Calculated properties

* amorphous InGaZnO4, O atom (bonded to 2 In and 1 Ga at 1.85 to 2.22 Å), defect-free, quenched sample 8: r2SCAN with semicore states (remark: such values missed their lab check; a learned potential made the glass) oxygen-17 quadrupolar coupling C_Q 5.15 MHz